Computed values

| compound | space group | theory | result |
|---|---|---|---|
| Y2ZnS4 thiospinel | - | DFT (r2SCAN) | average frequency weighted by the Y partial VDOS 151 cm-1; average frequency weighted by the Zn partial VDOS 127 cm-1; average frequency weighted by the S partial VDOS 232 cm-1 |
| 8H-barium manganite | - | r2SCAN+U | average frequency weighted by the Ba partial VDOS 101 cm-1; average frequency weighted by the Mn partial VDOS 334 cm-1; average frequency weighted by the O partial VDOS 419 cm-1 |
| phospham | No. 19 | DFT (r2SCAN) | average frequency weighted by the P partial VDOS 592 cm-1; average frequency weighted by the N partial VDOS 674 cm-1; average frequency weighted by the H partial VDOS 1654 cm-1 |
| NbSe2Cl2 | No. 2 | r2SCAN+rVV10 | average frequency weighted by the Nb partial VDOS 221 cm-1; average frequency weighted by the Se partial VDOS 167 cm-1; average frequency weighted by the Cl partial VDOS 197 cm-1 |